Simulation summary

Calculations on TlFeP2O8 (I-4m2) with r2SCAN+U yield an electron effective mass mn* (density of states) of 12 m_0, an electron effective density of states (Nc) at room temperature of 1e+21 per cm³, a ΔE to next CB (same spin) of 0.03 eV, a hole effective mass mp* of 3.9 m_0, a density-of-states mass md* for holes of 5.0 m_0 and a valence band effective density of states Nv at room temperature of 2.8e+20 per cm³. Calculations on Sn2Ba3P4 (P21/c) with r2SCAN+rVV10 yield an electron effective mass mn* (density of states) of 1.4 m_0, an electron effective density of states (Nc) at room temperature of 4.1e+19 per cm³, an energy distance from the lowest conduction band to the next of 0.00 eV, a hole effective mass mp* of 1.5 m_0, a density-of-states mass md* for holes of 1.9 m_0 and a valence band effective density of states Nv at room temperature of 6.3e+19 per cm³. Calculations on BiSO3F (P21/m) with r²SCAN yield an electron effective mass mn* (density of states) of 2.0 m_0, an electron effective density of states (Nc) at room temperature of 7.3e+19 per cm³, an energy distance from the lowest conduction band to the next of 0.06 eV, a hole effective mass mp* of 2.2 m_0, a density-of-states mass md* for holes of 4.5 m_0 and a valence band effective density of states Nv at room temperature of 2.4e+20 per cm³. With r²SCAN, we obtain for Cu2CaO3 (Pmmn) an electron effective mass mn* (density of states) of 15 m_0, an electron effective density of states (Nc) at room temperature of 1.4e+21 per cm³, a ΔE to next CB (same spin) of 0.00 eV, a hole effective mass mp* of 1.2 m_0, a density-of-states mass md* for holes of 8.0 m_0 and a valence band effective density of states Nv at room temperature of 5.7e+20 per cm³.